Co3Pt5 (Cmmm), spins ferromagnetic / PBEsol / calculated bandgap energy 0.0 eV
Pu2SOF2 (P-4m2, No. 115), P-4m2-ordered, unlike-pair fraction 100% / HSE06 (remark: doubtful) / calculated bandgap energy 2.7 eV
Au5Ge (R32) / HSE06 / calculated bandgap energy 0.0 eV
C3H6N8O (P21/c), at 2 GPa / HSE06+D3(BJ) / calculated bandgap energy 4.2 eV
HfWN (P4/nmm, No. 129) / HSE06 / calculated bandgap energy 0.0 eV
Ca2UCdO6 (Fm-3m) / PBE0-1/3 / calculated bandgap energy 5.3 eV
NaLaTi2O6 (P4/mmm, No. 123) / PBEsol / calculated bandgap energy 2.0 eV
Rh3VAs4 (Pm, No. 6) / HSE06 / calculated bandgap energy 0.0 eV